DFT results

compound, space group, system, theory, result
defect chalcopyrite cadmium indium telluride, I-4, -, "r²SCAN, of the electrons alone, at long wavelengths", birefringence δ 0.014; RI 2.865
MnVO4, Imma, -, r²SCAN+U+rVV10, bulk modulus K 138 GPa
CaMgHg, Pnma, -, "r²SCAN, with independent particles", extinction coefficient κ of the film at a wavelength of 193 nm 1.52; real part of the film's complex refractive index at 193 nm 0.77
HfCu4Be, R3m, -, r²SCAN, cell volume per atom 12.4 Å^3/atom
HfZn, Pm-3m, -, "the Boltzmann equation for a metal (r²SCAN, scaled by Ziman's formula, with PBEsol's spin-orbit correction)", "phonon-limited resistivity at 77 K from the Ziman formula (r2SCAN, including any spin-orbit correction) 5.27 uOhm cm"
Nd3Lu, Pm-3m, -, anisotropic Eliashberg theory in r²SCAN, "Tc (anisotropic Eliashberg, r2SCAN) 4.0 K"
In2Ti5N3, R-3m, -, r²SCAN, "r2SCAN electron-phonon resistivity at 300 K in the lowest-resistivity direction, including any SOC correction 54.18 uOhm cm; phonon-limited mass resistivity at 300 K 377.6 μΩ cm g/cm³"
HfZr2Bi3, Cmcm, -, r²SCAN, bulk modulus K 91 GPa
Cu2MgSiSe4, Pmn21, -, "r²SCAN, an upper bound", polar well depth 226.3 meV per atom
Al6WO12, R-3, -, r²SCAN, bulk modulus K 241 GPa
Ta2Ge, Pnma, -, r²SCAN, shear modulus 108 GPa; modulus of elasticity in tension 278 GPa
LiMg3Ga3, Cmcm, "wavelength: 633, thickness: 10", "r²SCAN, from the optical spectrum", conduction-electron plasma energy 5.64 eV